According to PBEsol on HSE06 geometries, Sr_Hf–V_O in ordered Hf0.5Zr0.5O2 (Pc) (polar o-phase, (001) planes stacked Hf/Zr/Hf/Zr, q = +1, spin state S = 1/2, O site with a first shell of 2 Hf + 1 Zr at d_avg = 2.11 Å, local symmetry ~C1) (remark: this charge is never the stable one) has a summed spin population Σρ(Hf) of -0.01 electrons, a summed spin population Σρ(O) of 1.01 electrons, a summed spin population Σρ(Sr) of 0.01 electrons and a summed spin population Σρ(Zr) of -0.02 electrons.
According to BEEF-vdW on rev-vdW-DF2 geometries, an ordered monolayer of the thiol C4H10S (R-SH → RS* + H*, R = butyl, H* on a surface anion) on (001) face of bare monoclinic ZrO2 (Γ = 3.73 molecules nm⁻², 1/cell) (remark: this kind of calculation missed its lab check; such changes were mostly too negative; the surface may rebuild to a lower form) has a WF shift vs. uncoated substrate (flat-band vacuum-level step) of -0.37 eV.
At the HSE06 on r2SCAN geometries level, an O atom (bonded to 4 Zn; 3.02 Å from the defect) at an O vacancy (charge 0; the missing O was bonded to 4 Zn; nearest metals Zn at 1.6 Å, Zn at 1.7 Å, Zn at 1.8 Å, Zn at 2.5 Å and In at 3.0 Å) in a-In-Zn-O (cation ratio In:Zn = 1:5) (remark: such values missed their lab check; a learned potential made the glass; it may ionize in a larger cell) shows a ¹⁷O quadrupolar coupling constant C_Q of 1.64 MHz.
At the HSE06 on r2SCAN geometries level, an O atom (bonded to 1 Ga and 2 Zn; 2.61 Å from the defect) at an O vacancy holding one H (charge -1; as H on metal; the missing O was bonded to 1 Ga and 3 Zn; nearest metals Ga at 1.7 Å, Zn at 1.8 Å, Zn at 2.3 Å, Zn at 2.6 Å and Zn at 3.1 Å) in a-Ga-Zn-O (cation ratio Ga:Zn = 1:5) (remark: such values missed their lab check; a learned potential made the glass; it may ionize in a larger cell; metals trap two of the electrons, and in HSE06 such forms are almost never as stable as charge +1; the sign means little, as η is near 1) shows a ¹⁷O quadrupolar coupling constant C_Q of 4.77 MHz.
According to DFT-HSE06, Si-site N near the boundary between SiO2 and polar-face 4H-SiC (SiC side of interface 2 between C-face 4H-SiC(000-1) and SiO2, depth 0.6 Å, site with bonds to 4 C) (remark: one site in one model; one charge is only metastable; includes a wider rearrangement of the stack; its depth differs with its charge; this method missed its lab check; includes rebonding) has a vertical (+2 → +1) level relative to the valence band maximum of 4H-SiC of 1.15 eV, an energy gained by relaxing the defect in charge state +1 from the geometry of charge state +2 of 1.89 eV and a ΔQ (+2/+1) of 16.3 amu^½ Å.
According to DFT-PBEsol, cadmium(II) telluride (CdTe) (F-43m) (tensile axis ∥ [221], all other σ_ij = 0) has a true tensile stress at 1% strain of 0.45 GPa, a true tensile stress at 2.5% strain of 1.12 GPa, a true tensile stress at 5% strain of 2.22 GPa, a true tensile stress at 7.5% strain of 3.24 GPa, a true tensile stress at 10% strain of 4.14 GPa and a true tensile stress at 12.5% strain of 4.89 GPa.
At the r2SCAN+rVV10 level, acetic acid adsorbed on fluorinated MgO(111), with 13.1 bridging F per nm² (adsorbed as the whole molecule, 1.09 per square nanometre) shows a closest nonbonded contact between adsorbate C and surface F of 2.77 Å, a largest change in C-H bond length on adsorption of -0.005 Å, a largest change in C-O bond length on adsorption of 0.002 Å and a largest change in O-H bond length on adsorption of 0.001 Å.
According to rev-vdW-DF2, an ordered monolayer of the carboxylic acid C12H25NO2 (R-COOH → RCOO* + H*, R = 11-aminoundecyl, H* on a surface anion) on (001) face of bare monoclinic HfO2 (Γ = 2.53 molecules nm⁻², 2/cell) (remark: this kind of calculation missed its lab check; such tilts were far too large; includes a rearrangement of the surface) has a mean θ_tilt (tail axis to surface normal) of 62.5 deg.
According to HSE06 ΔSCF on r2SCAN geometries, a Ga atom (neighbours O at 1.82, 1.86 and 1.93 Å; H at 1.56 Å; nearest metal Zn at 2.84 Å; 1.56 Å from the defect) at an O vacancy holding one H (charge -1; as H on metal; the missing O was bonded to 1 In, 1 Ga and 1 Zn; nearest metals Ga at 1.8 Å, Zn at 2.5 Å, In at 2.6 Å, Zn at 3.0 Å and In at 3.5 Å) in amorphous 4:2:3 indium-gallium-zinc oxide (remark: not checked against measurements; a learned potential made the glass; it may ionize in a larger cell; metals trap two of the electrons, and in HSE06 such forms are almost never as stable as charge +1; without the cell's charged background, about 0.2 eV higher per unit of positive charge) has a XPS chemical shift ΔE_b of the Ga 2p level relative to its mean in the defect-free film of 0.21 eV.
According to DFT-r2SCAN, In_Si–O_i in elemental silicon (Si) (spin magnetic moments of 1 and 0 μB in charge states 0 and -1, respectively) (remark: the pair isn't bound at some charges; one vibration describes it poorly; such values missed their lab check) has an effective vibrational energy ħΩ of the charge 0 state along the 0/-1 configuration coordinate of 22 meV, a Huang–Rhys factor S for relaxation in charge state -1 from the geometry of charge state 0 of 12, an effective vibrational energy ħΩ of the charge -1 state along the 0/-1 configuration coordinate of 25 meV and a free-to-bound emission linewidth at 0 K (electron capture in charge state 0) of 0.06 eV.
At the RPBE//rev-vdW-DF2 level, Al(Me-amd)(C2H5) adsorbed on Al/Cu-terminated θ-CuAl2(101) (Me-amd: N,N'-dimethylacetamidinate) (remark: the same calculation in rev-vdW-DF2 missed its lab check) shows a formation energy referenced to solid Al and gas-phase CH4, NH3 and H2 of 5.90 eV.
According to HISS, As_Si near the Si4O5N2/Si(001) interface (1.6 Å into the amorphous Si4O5N2 from interface 2, at a site bonded to 1 N + 3 O, Fermi level at the VBM of Si, against grey As and Si) (remark: one site in one model; includes a wider rearrangement of the stack; not converged with the cell's size; not checked against measurements) has a defect formation energy E_f for q = +1 of 4.17 eV.
At the DFT-HSE06 level, the point defect Cd_C in diamond (carbon) (charge 0, spin 1, about C3v symmetry, nucleus: C with 4 C at 1.52 to 1.55 Å, 2.29 Å from the atom with the most spin, mean of 6 alike) shows a smallest-magnitude principal component of the carbon-13 HFC tensor of 13.1 MHz, a ¹³C hyperfine principal value A_2 (intermediate in magnitude) of 13.2 MHz, a largest-magnitude principal component of the carbon-13 HFC tensor of 20.2 MHz and a core spin-polarisation contribution to the ¹³C Fermi contact term of -2.10 MHz.
According to DFT-r2SCAN, cleavage fracture on (011) planes in titanium monosilicide (TiSi) (Pnma) (FeB prototype, lattice setting b < c < a, cleavage between planes spaced 0.62 Å, both surfaces ending in Si) (remark: r2SCAN probably overstates the clean faces' magnetism) has a cohesive stress at a rigid separation of 0.15 Å of 15.3 GPa, a cohesive stress at a rigid separation of 0.3 Å of 25.2 GPa, a cohesive stress at a rigid separation of 0.45 Å of 30.9 GPa, a cohesive stress at a rigid separation of 0.6 Å of 33.1 GPa, a cohesive stress at a rigid separation of 0.65 Å of 33.2 GPa and a cohesive stress at a rigid separation of 0.8 Å of 32.2 GPa.
At the binary-encounter-Bethe (BEB) theory on Hartree-Fock orbitals with an ωB97M-V threshold level, gaseous CoEt(CO)4 (name: tetracarbonyl(ethyl)cobalt) (remark: not checked against measurements; its ionization threshold is unsure) shows a peak total electron-impact ionisation cross-section of 18.0 Å² and an electron energy E_max at peak ionization cross section of 99 eV.
According to LAK on r2SCAN geometries, an O atom (bonded to 3 In; 3.06 Å from the defect) at an O vacancy (charge +2; the missing O was bonded to 4 In; nearest metals In at 2.5 Å, In at 2.5 Å, In at 2.5 Å, In at 2.7 Å and In at 3.5 Å) in non-crystalline In2O3 (remark: such values missed their lab check; a learned potential made the glass) has a ¹⁷O quadrupolar coupling constant C_Q of 5.36 MHz.
According to ωB97M-V/SMD//B3LYP-D4, the aqueous cleavage of the Ge-N bond of Ge(OH)3-NHGeH3 (a cluster model of germanium oxynitride) by H2O2 (keeping its O-O bond) (extra explicit waters: 3, etchant: 1 M, mechanism: associative) (remark: this method missed its lab check) has an electronic energy of the reactant complex relative to the isolated reactants of -50.2 kJ mol⁻¹, an electronic energy of the first transition structure (Ge–O formation accompanied by 2 H transfers) measured from the reactants at infinite separation of -6.3 kJ mol⁻¹, an electronic energy of formation of the first intermediate (adduct) from the isolated reactants of -80.8 kJ mol⁻¹, an electronic energy of the second transition state relative to the separated reactants (Ge-O forms and 3 H transfers) of -18.4 kJ/mol, an electronic energy of the second intermediate (adduct) relative to the isolated reactants of -56.5 kJ mol⁻¹ and a third-step (Ge–O bond scission) transition-state electronic energy relative to the reactants at infinite separation of -41.8 kJ mol⁻¹.
According to DFT-HSE06, a Si dangling bond (backed by three Si) with added H near the interface of HfSiO4 on Si(001) (0.6 Å into the Si from interface 2, the lower (001) face of Si against HfSiO4) (remark: one site in one model; a lower structure may be missing; this method missed its lab check) has a hydrogen binding energy at ε_F = ε_VBM(Si), taking interstitial H at a depth of 7.9 Å in Si as the reference (positive when binding is favourable) of 1.97 eV, a binding energy relative to interstitial H at a depth of 7.9 Å in the Si (positive if bound) with the Fermi level at Si midgap of 2.62 eV and a hydrogen binding energy relative to its interstitial position 7.9 Å into the silicon (Fermi energy at the conduction-band minimum of Si, positive if favourable) of 2.22 eV.
According to DFT-r2SCAN, interstitial S in Ni2Si (Pnma) (under 1 bar each of H2S and H2, if no compound forms) (remark: not checked against measurements; the small cell strains the interstitial, raising its energy) has a log10 of the sulfur solubility (atoms per host atom) at 100 °C of -65.7, a log10 of the sulfur solubility (atoms per host atom) at 400 °C of -37.7 and a log10 of the sulfur solubility (atoms per host atom) at 800 °C of -24.6.
According to DFT-r2SCAN, the recoil ejection of WF from the surface of initially bare W(110), then modified (added F: 3.5 per nm²) (kick along the outward normal to the group WF as a whole with ligands that it shared with its neighbours, which has 10 W-W and 1 F-W bonds to the surface and whose W lies 1.57 Å below the highest atom, 0.85 nm² cell at 0 K) (remark: this method missed its lab check on differences between elements' cohesive energies) has an energy to remove a neutral WF fragment to infinity without any relaxation of 10.57 eV.
At the HSE06 on r2SCAN+rVV10 geometries level, P42/nmc-phase Hf0.25Zr0.75O2 whose cation sites are 3.12% Sr and whose O sites are 1.56% vacant, the vacancies compensating the dopant (0 GPa, Zr24Hf7SrO63 quasirandom supercell, single configuration) (remark: not checked against measurements) shows a theoretical E_g (counting any defect levels) of 5.64 eV.
According to r2SCAN+rVV10 with HSE06 band edges + a polaron self-interaction correction, the point defect Re_Zn in ordered Mg0.5Zn0.5Se (P-4m2) (ordered alloy, Δμ_Re = 0 eV and Δμ_Zn = 0 eV relative to the elemental phases) (remark: not checked against measurements) has a formation energy at the VBM for charge state 0 of 5.25 eV.
According to PBEsol ΔSCF on r2SCAN+rVV10 geometries, an N atom (in a molecule with no bond to the surface; bonded to 2 H and C; accepting an H bond from O) of intact adsorbed BuNH2 on α-cristobalite SiO2(101) slab terminated by 2.4 Me3SiO and 2.4 OH groups per nm² of surface (adsorbed at a surface density of 0.61 × 10¹⁴ per cm²) (remark: not checked against measurements; one of several forms of this termination) has a core-level N 1s binding-energy shift (relative to N bonded to 2 H and C in gaseous BuNH2) of -0.68 eV.
According to BEEF-vdW on rescaled rev-vdW-DF2 geometries, Zr substituting for one Ta atom at a depth of 4.6 Å in Ta(110) (remark: the same calculation in rev-vdW-DF2 missed its lab check on pure metals) has an E_f(Zr_Ta) with respect to solid Zr and Ta of 0.51 eV.
At the harmonic transition-state theory on optB88-vdW//rev-vdW-DF2 level, the reaction AlCpI2* → AlI2* + (Cp)* on Al-terminated Ni2Al3(10-11) (remark: the same calculation in rev-vdW-DF2 missed its lab check on barriers) shows a log10 of the reverse rate coefficient in s⁻¹ per surface site at 300 °C, for unit coverages of the reacting species of 4.4 and a log10 of the reactive sticking coefficient at 300 °C of 0.0.
At the r2SCAN-D4/SMD//B3LYP-D4 level, the aqueous cleavage of the Si-O bond of Si(OSiH3)(OH)2-OH (a cluster model of SiO2) by H2PO4⁻ (3 further explicit waters, etchant at 1 mol/L, associative path) (remark: this method missed its lab check; the change with temperature is unreliable) shows a log10 of the Eyring rate constant per bond (s⁻¹) at 80 °C and 1 M etchant of 4.6 and a log10 of the Eyring rate constant per bond (s⁻¹) at 160 °C and 1 M etchant of 4.3.
According to G0W0@ωB97X-D3(BJ)//ωB97X-D3(BJ), gaseous Ir(hfac)(CO) (name: carbonyl(hexafluoroacetylacetonato)iridium) (remark: not checked against measurements) has an ionization energy of occupied level 1, counted from the highest, degenerate levels grouped of 8.4 eV, an ionization energy of occupied level 2, counted from the highest, degenerate levels grouped of 8.7 eV, an ionization energy of occupied level 3, counted from the highest, degenerate levels grouped of 9.2 eV, an ionization energy of occupied level 4, counted from the highest, degenerate levels grouped of 9.9 eV, an ionization energy of occupied level 5, counted from the highest, degenerate levels grouped of 10.7 eV and an ionization energy of occupied level 6, counted from the highest, degenerate levels grouped of 12.2 eV.
At the harmonic transition-state theory on rev-vdW-DF2 level, the reaction HCOOH* → HCOO* + H* on Mo(321) precovered with 2.7 CH2CHCH2 per nm² (1.11 nm² cell) (remark: this method missed its lab check on clean surfaces' barriers) shows a base-10 logarithm of the forward reaction rate constant in s⁻¹ at 200 °C of 11.8, a base-10 logarithm of the forward reaction rate constant in s⁻¹ at 300 °C of 12.0, a base-10 logarithm of the forward reaction rate constant in s⁻¹ at 400 °C of 12.1 and a log10 of the reverse rate coefficient in s⁻¹ per surface site at 300 °C, for unit coverages of the reacting species of -0.5.
According to ωB97X-D3(BJ), the transition state of the gas-phase protolysis B(CH3)3 + HI → BI(CH3)2 + CH4 (singlet path) has an absolute frequency of the imaginary mode of 896 cm⁻¹, a length of the additional B-H bond between the two reactants of 1.45 Å, a Mayer bond order of the additional B–H bond between the two reactants of 0.21 and a sum of Hirshfeld charges on the atoms of the first reactant of 0.02 e.
At the DD-PBE0 on HSE06 geometries level, the point defect Mo_Ti in antiferrodistortive strontium titanium trioxide (charge 0, spin 1, about C4h symmetry, nucleus: Ti with 6 O at 1.93 to 2.00 Å, 3.93 Å from the atom with the most spin, mean of 4 alike) (remark: not checked against measurements; some of the distortion may be the host's own) shows a ⁴⁷Ti quadrupolar coupling constant of 4.76 MHz.
At the DFT-r2SCAN level, a missing O atom with added F near the SiO2/Si(001) interface (model 3) (0.3 Å on the silicon side of interface no. 1) (remark: one site in one model; a metastable level in HSE06; the same calculation in HSE06 missed its lab check) shows a +1/0 CTL with respect to the VBM of Si of 0.69 eV and a 0/-1 CTL with respect to the VBM of Si of 0.67 eV.
At the r2SCAN+rVV10 level, P42/nmc-phase ZrO2 whose cation sites are 12.5% Eu and whose O sites are 3.12% vacant, the vacancies compensating the dopant (0 GPa, Zr28Eu4O62 quasirandom supercell, single configuration) (remark: this method missed its lab check; a more distorted form of the stress-free polar phase is lower) shows an E − E_Pca2_1 of -55.4 meV per formula unit.